H6IrNaRa [No. 216], neutral oxygen interstitial (O_i), 36-atom host supercell / DFT (PBEsol) / net μ_spin per cell 1.999 μB / largest local magnetic moment (spin contribution) 1.049 μB
BFS [No. 11], neutral vacant fluorine site (VF), 24-atom host supercell / TASK / calculated energy separation between the highest filled and lowest empty states 1.845 eV
CMo2Si2Sr [No. 123] / HSE03 / density of states within about 0.4 eV of the Fermi energy 0.314 states/eV per atom
AlInS3 [No. 36] / r2SCAN+rVV10 / reciprocal of the direction-averaged inverse hole effective mass 0.904 m0
Mo2RuNi, (100) film, about 8 Å thick ({110} on the underlying tetragonal axes), with Ag for the outermost Ni / BEEF-vdW / density of states within about 0.2 eV of the Fermi energy 1.031 states/eV per atom
Rb2HgGeSe4, (001) film, about 14 Å thick (on the ordered crystal's own axes), with Te for the outermost Se / HSEsol (remark: doubtful: the cells may differ in a second way, such as a distortion that only some of them made, so their differences needn't come from the stated change) / electron affinity (EA) 3.51 eV
titanite-type CaGe2O5 [No. 15], gallium-on-germanium substitution (GaGe) (6-fold site), on 1 of 8 sublattice sites / r2SCAN+rVV10 / substitution energy E_sub 1.48 eV
Cr2ScW3 [No. 8] / PET-OMat-S (machine-learned potential) / compression modulus 206 GPa
Mg3ZnO4 [P4/nmm] / r2SCAN meta-GGA / mean atomic volume 9.4 Å³ per atom
BaMg2O8P2 [No. 147], (10-11) surface plane, slab thickness = 12.0 Å / DFT (PBEsol) / valence band maximum below the vacuum level 6.32 eV
NaCl-type manganese mononitride, lead-on-manganese substitution (PbMn), on 1 of 16 sublattice sites / r2SCAN meta-GGA (remark: not the ground state) / density of states within about 0.4 eV of the Fermi energy 0.385 states/eV per atom / spin polarization near E_F 36.47 % / largest local magnetic moment (spin contribution) 3.606 μB
Hf3N8ScWY2 [No. 12] / MACE-MPA-0 (machine-learned potential) / v_t (polycrystal) 3.732 km s⁻¹ / Debye temperature Θ_D from the average sound velocity 526.8 K
CaIrSn3 [No. 107], (100) surface plane, slab thickness = 7.1 Å / r2SCAN meta-GGA / average nearest-neighbor distance 2.743 Å / minimum interatomic distance 2.544 Å
CaZn [Cmcm], neutral He interstitial, 24-atom cell, Zn-rich / r2SCAN meta-GGA / formation energy 1.00 eV
NpN [Fm-3m], Ti substituting for Np, 1 in 16 / HSE03 / net μ_spin per cell 50.42 μB / largest local magnetic moment (spin contribution) 2.877 μB
S10Sn2Ti2Zr [No. 12], two-dimensional crystal, 2-layer stack / r2SCAN+D3(BJ) / conduction-band effective mass 0.53 m0
CrIr3 [Pm-3m] / r2SCAN+rVV10 / magnetization M 0.34 μ_B/atom
Mg2Ni3O8 [No. 12], nitrogen-on-oxygen substitution (NO) (next to 1 Mg and 2 Ni), on 1 of 16 sublattice sites / HSE06 hybrid DFT (remark: doubtful: it includes the strain energy of another functional's geometry) / substitution energy E_sub 3.45 eV
AuCa2Ge2 [No. 12], (010) surface plane, slab thickness = 8.9 Å / r2SCAN+SOC / density of states within about 0.2 eV of the Fermi energy 0.358 states/eV per atom
rock-salt TaC [Fm-3m], S substituting for C, 1 in 27 / r2SCAN meta-GGA / density of states within about 0.4 eV of the Fermi energy 0.314 states/eV per atom
CuPd3Pt2 [No. 123] / PBEsol+DMFT / highest long-lived on-site d-electron moment in the paramagnetic (PM) phase 0.107 μB / largest instantaneous d-shell magnetic moment 0.776 μB / quasiparticle mass enhancement 1.059
CoCuIrSi [No. 216], gold-on-copper substitution (AuCu), on 1 of 8 sublattice sites / r2SCAN+rVV10+SOC / density of states within about 0.4 eV of the Fermi energy 0.603 states/eV per atom
ordered Hf0.5Ti2.5N2 [No. 2], neutral vacant nitrogen site (VN) (next to 1 Hf and 5 Ti), 30-atom host supercell / r2SCAN meta-GGA / average outward displacement of the defect's nearest neighbors 0.033 Å / maximum atomic displacement in the host lattice 0.102 Å
BaGa2Pt2, (100) slab, thickness: approx. 9 Å / r2SCAN meta-GGA / electron work function 3.38 eV
VPt2Se4Te2 [C2/m], neutral Cu interstitial, 27-atom cell / rVV10 / density of states within about 0.4 eV of the Fermi energy 0.487 states/eV per atom / spin polarization near E_F 40.66 % / net μ_spin per cell 4.918 μB / largest local magnetic moment (spin contribution) 1.547 μB
As2SSc3, (010) slab, ~8 Å thick, outermost Sc replaced by Al / DFT (PBEsol) / density of states within about 0.2 eV of the Fermi energy 0.190 states/eV per atom
MnAl (manganese aluminum) [No. 221], (110) surface plane, slab thickness = 14.4 Å / DFT (PBEsol) / electron work function 4.74 eV
Y5In3 [C2/c], Zr substituting for Y (6-fold site), 1 in 20 / HSE06 hybrid DFT (remark: doubtful: the average over energy may be far from the value at the Fermi level itself, and can even change the other way) / density of states within about 0.4 eV of the Fermi energy 0.610 states/eV per atom
CuSnSb [P3m1] / SevenNet-l3i5 (machine-learned potential) (remark: without LO-TO splitting) / highest-frequency Γ mode without LO–TO splitting 153 cm^-1
Br6FeZr [No. 12] / HSE06 hybrid DFT (remark: doubtful) / calculated largest E_g near the Fermi energy 3.320 eV
N2S2SeY4 [No. 12] / HSE06 hybrid DFT / calculated bandgap energy 2.28 eV
LT-GePtTi, tungsten-on-titanium substitution (WTi), on 1 of 8 sublattice sites / PBEsol+DMFT / highest long-lived on-site d-electron moment in the paramagnetic (PM) phase 0.205 μB / largest instantaneous d-shell magnetic moment 1.570 μB